DFT results

We ran band alignment (HSE06, as a correction to r²SCAN) on the zinc silicate phase II(110) surface (against: CdTe) (remark: about 2.1 eV less on a face of like energy) and found that its HSE06 hole injection barrier from CdTe is 4.02 eV.